DFT-PBE gives MgCd2CuO4 (Amm2) a formation energy per atom of -1.20 eV atom⁻¹.